* α-quartz SiO2 in P3221, B on Si's site next to interstitial Na, charge +1, spin 1/2, about C1 symmetry, nucleus: Na with 6 O at 2.20 to 2.62 Å, part of the defect, 2.26 Å from the atom with the most spin: HSE06 (remark: not fully relaxed; the isotropic part lacks core polarization) ²³Na Fermi contact term -4.80 MHz, b(²³Na) [A∥ = a + 2b] 0.97 MHz